First-principles data

Compound  Space group  Case  measured  Functional  Computed band gap [eV]
ordered Mg0.5Zn0.5O(11-20) surface  No. 156  9.8 Å film  Mg0.5Zn0.5O (alloy): band gap = 4.5 eV (film, metastable solid solution)  HSE06@PBE  3.9